| Formula | Space group | Method | Remark | E_f [eV atom⁻¹] |
|---|---|---|---|---|
| Ag3As | Pmmn | rSCAN | doubtful: it includes the strain energy of another functional's geometry | 0.08 |